First-principles data

formula, symmetry, case, theory, result
beta-gallium monosulfide, -, "two-dimensional structure, 1-layer-thick film", PET-OMat-S+D3(BJ) (machine-learned potential), cleaving energy 0.29 J/m²
ordered Mg0.5Zn0.5O(010) slab, "Pmc21, #26", 5.7 Å thick film, DFT-LDA, electron affinity 4.52 eV